{"formula": "ZrSi2O6", "sg": "C222", "case": "+2.4% biaxial strain in the (001) plane", "xc": "rigid-ion Morse (force field)", "energy difference ΔE with respect to the unstrained lattice [meV/atom]": 5.235, "direction-averaged in-plane stress σip (positive for tension) [GPa]": 1.974}
{"formula": "F2Ge2O", "sg": "C2/m, no. 12", "case": "-1.5% biaxial strain in the (001) plane, other dimensions held", "xc": "vdW-DF-cx", "energy difference ΔE with respect to the unstrained lattice [meV/atom]": 1.037, "direction-averaged in-plane stress σip (positive for tension) [GPa]": -0.782}
{"formula": "GeMg2O6Si", "sg": "Cm, no. 8", "case": "+2.25% shear strain between [010] and [100]", "xc": "rigid-ion Morse (force field)", "energy difference ΔE with respect to the unstrained lattice [meV/atom]": 0.300, "shearing stress (τ) [GPa]": 0.463}
{"formula": "zincblende indium bismuthide", "case": "-2.4% biaxial strain in the (110) plane", "xc": "PET-OMat-S (machine-learned potential)", "energy difference ΔE with respect to the unstrained lattice [meV/atom]": 7.261, "direction-averaged in-plane stress σip (positive for tension) [GPa]": -1.345}
{"formula": "Mg2SeTe3Zn2", "sg": "Fmm2, no. 42", "case": "-1.5% uniaxial strain along [100], other dimensions held", "xc": "DFT (LDA)", "energy difference ΔE with respect to the unstrained lattice [meV/atom]": 1.554, "uniaxial stress (+ tensile, − compressive) [GPa]": -1.186}
{"formula": "BiCu3S3 (bismuth copper sulfide)", "sg": "R-3, no. 148", "case": "-1.6% biaxial strain in the (0001) plane", "xc": "DFT-PBEsol", "energy difference ΔE with respect to the unstrained lattice [meV/atom]": 3.988, "direction-averaged in-plane stress σip (positive for tension) [GPa]": -2.154}
{"formula": "Hf2ZrTiSi4 (hafnium zirconium titanium silicide)", "sg": "Pm, no. 6", "case": "-0.75% biaxial strain in the (100) plane", "xc": "PET-OMAD-S (machine-learned potential)", "energy difference ΔE with respect to the unstrained lattice [meV/atom]": 1.741, "direction-averaged in-plane stress σip (positive for tension) [GPa]": -2.313}
{"formula": "intermetallic Fe2PtNi", "sg": "Pmmm, no. 47", "case": "+4.5% biaxial strain in the (010) plane", "xc": "EAM (force field)", "energy difference ΔE with respect to the unstrained lattice [meV/atom]": -3.116, "direction-averaged in-plane stress σip (positive for tension) [GPa]": -2.565}
{"formula": "delta-titanium mononitride", "case": "+2% biaxial strain in the (001) plane, other dimensions held", "xc": "GFN1-xTB (tight binding)", "energy difference ΔE with respect to the unstrained lattice [meV/atom]": 13.04, "direction-averaged in-plane stress σip (positive for tension) [GPa]": 9.663}
{"formula": "β-gallia", "sg": "C2/m, no. 12", "case": "+4.5% biaxial strain in the (001) plane", "xc": "DFT-PBEsol", "energy difference ΔE with respect to the unstrained lattice [meV/atom]": 40.65, "direction-averaged in-plane stress σip (positive for tension) [GPa]": 13.92}
{"formula": "hexagonal close-packed palladium", "case": "+1% biaxial strain in the (10-10) plane", "xc": "GFN1-xTB (tight binding)", "energy difference ΔE with respect to the unstrained lattice [meV/atom]": -0.339, "direction-averaged in-plane stress σip (positive for tension) [GPa]": 0.901}
{"formula": "intermetallic FeRu", "sg": "P4/nmm, no. 129", "case": "-1.5% biaxial strain in the (001) plane", "xc": "MACE-MPA-0 (machine-learned potential)", "energy difference ΔE with respect to the unstrained lattice [meV/atom]": 4.301, "direction-averaged in-plane stress σip (positive for tension) [GPa]": -3.574}